First-principles data

Q: What does r2SCAN+rVV10 give for Rb2Cu2HfTe4 [C222]?
A: The hole effective mass along the b axis is 0.48 m_e, the effective mass of holes in the a direction is 1.2 m_e and the hole effective mass along the c axis is 1.5 m_e.

Q: What does r2SCAN meta-GGA give for monoclinic Ca$_{2}$YSbO$_{6}$ [Pc, monoclinic]?
A: The effective mass of holes at 14° to the ab-plane normal is 3.2 m_e, the hole effective mass along the b axis is 6.8 m_e and the hole band mass in a direction inclined at 14° to [100] is 7.3 m_e.

Q: What does r2SCAN+rVV10 give for Cs2InSn2Br7 [I4/mmm]?
A: The in-plane (ab) hole effective mass is 0.12 m_e.

Q: What does r2SCAN+rVV10 give for BaAu2SiS4 [I222]?
A: The hole effective mass along the b axis is 0.30 m_e, the hole effective mass along the c axis is 0.43 m_e and the effective mass of holes in the a direction is 1.5 m_e.

Q: What does r2SCAN+rVV10 give for Tl3ScPu2Te6 [C2/m]?
A: The out-of-plane hole effective mass (⊥ ab) is 0.43 m_e, the hole effective mass along the b axis is 0.73 m_e and the effective mass of holes in the a direction is 0.76 m_e.

Task: estimate the r2SCAN meta-GGA result for monoclinic Rb$_{3}$Pa$_{2}$UN$_{6}$ [C2/m, monoclinic].
Answer: hole effective mass at 7° from [101] 18 m_e

Q: What does r2SCAN+rVV10 give for trigonal Bi$_{2}$Sn$_{2}$S$_{5}$ [P$\bar{3}$m1, trigonal]?
A: The in-plane (ab) hole effective mass is 0.62 m_e and the hole effective mass along the c axis is 0.49 m_e.

Q: What does r2SCAN+rVV10 give for monoclinic AgCdGaTe$_{3}$ [Cm, monoclinic]?
A: The hole effective mass along the b axis is 0.16 m_e, the hole effective mass along the c axis is 0.87 m_e and the hole effective mass perpendicular to the bc plane is 34 m_e.